DFT results

* lithium barium protactinium telluride (LiBaPaTe3) (P2_1/m, #11): r²SCAN+rVV10 Fermi-level density of states g(EF) in the presence of SOC 0.11 per eV per atom
* La5Si2Sb (I4/mcm, #140): r2SCAN meta-GGA Fermi-level density of states g(EF) in the presence of SOC 0.67 per eV per atom